Simulation summary

crystal; symmetry; case; theory; remark; result; experiment
Co13Ir3; P4/mmm; -; r2SCAN; -; volume 12 A^3/atom; -
TiRuBr6; P-31m; -; r²SCAN+rVV10; -; volume 27 A^3/atom; -
KHgBr3; Pm-3m; -; PBEsol; -; formation energy -1.0 eV/atom; KHgBr3 (phase not stated): formation enthalpy -550.2 kJ/mol
Fe6AlGe; P-6m2; FM; HSE06; -; calculated Eg 0.0 eV; -
Pb2Cd2SnS5; I4mm; ε_biax = +1% in the (110) plane; r²SCANh; -; calculated smallest valence-to-conduction band gap at the same k-point 1.272 eV; -
MoRu2Co; Pmm2; -; r2SCAN; -; density of states N(E) averaged over approximately EF ± 0.2 eV 0.805 states/eV per atom; -
CaTiGe2O7; C2; -; PBEsol; -; directional harmonic mean hole mass ⟨1/mh*⟩⁻¹ 2.116 m₀; -
Mg3Sn2S2Te3; R3m; -; HSE06; -; formation energy -0.8 eV/atom; -
Sn5SiGe6; P3m1; ε_biax = -3% in the (0001) plane; LDA; -; calculated Eg 0.0 eV; -
Cs8AgAuBr6; Immm; -; r²SCAN+rVV10; -; calculated Eg 2.5 eV; -
Cu2AuGaSe4; I-42m; +2% biaxial strain in the (100) plane, other dimensions held; r2SCAN; doubtful; elastic strain energy 7.562 meV atom⁻¹; -
WNi7; Fm-3m; -; PET-OMat-S (machine-learned potential); -; formation energy 0.0 eV/atom; -
SnC2N2Se2; P-1; -; DD-r²SCANH; -; calculated Eg 3.3 eV; -
UGe3; Pm-3m; -; TM; -; "density of states N(E) averaged over approximately EF ± 0.2 eV 0.881 states/eV per atom; average Fermi velocity 3.425 10⁵ m/s"; -
ordered Ti0.25Zr0.75S0.25Se1.75; P3m1; +3.6% equibiaxial strain in (0001), other strain components zero; HSE06+D3; doubtful: two programs disagree under rVV10; elastic strain energy 26.55 meV atom⁻¹; -
coesite (SiO2); C2/c; ε_biax = -2% in the (100) plane; PBEsol; -; "directional harmonic mean hole mass ⟨1/mh*⟩⁻¹ 3.250 m₀; median energy of optical excitations 12.86 eV; elastic strain energy 6.407 meV atom⁻¹; average of the two in-plane principal stresses (tension taken as positive) -4.138 GPa"; -